Simulation summary

Sn4Ca3 (space group Immm)
functional: r2SCAN
resistivity times mean free path along worst axis: 33.1 ×10⁻¹⁶ Ω m²

GaAu2Ca (space group R-3m)
functional: r2SCAN
resistivity times mean free path along worst axis: 20.2 ×10⁻¹⁶ Ω m²